DFT results

Formula & Symmetry & Theory & Computed smallest direct gap [eV] & Hole mass (harmonic mean over directions) [m_e] & Shear modulus (Hill average) [GPa] & Young's modulus (Hill average) [GPa] & Elastic constant C11 [GPa] & Elastic constant C12 [GPa] \\
\hline
Sr2CdZnO2Se2 & P3m1 & HSE06 hybrid DFT & 2.579 & 0.464 & 27.15 & 70.37 & 100.7 & 44.66 \\